Simulation summary

Compound & System & Functional & Result \\
\hline
otherwise H-covered Si(110) & reaction AsH2* + H* → AsH* + H2(g) (elimination from an adsorbed fragment; the group's H leaves with the other site's H) at two bonded surface atoms (Ge-AsH2 and Ge-H), 1.25 nm² cell & r2SCAN+rVV10 & H···H distance at the TS (bond formation) 0.78 Å; TS bond length of the scissile As-H bond 2.42 Å; TS bond length of the scissile Ge-H bond 2.37 Å; lower bound for the imaginary frequency ν‡ at the saddle point 255 cm^-1 \\
otherwise clean InSb(110) & reaction H* + H* → H2(g) (recombinative desorption) at two top atoms that face each other across a trough (In-H and Sb-H), 1.80 nm² cell & r2SCAN+rVV10 & transition-state interatomic distance of the H–H bond made in the reaction 1.40 Å; d(In–H) at the TS (bond cleaved) 1.89 Å; d(Sb–H) at the TS (bond cleaved) 1.85 Å; lower bound on the imaginary vibrational wavenumber of the transition state 958 cm^-1 \\